Simulation summary

compound, space group, functional, average electron effective mass [mₑ]
orthorhombic Cu₂InGaSe₂S₂, "Fmm2, orthorhombic", DFT-r2SCAN, 0.09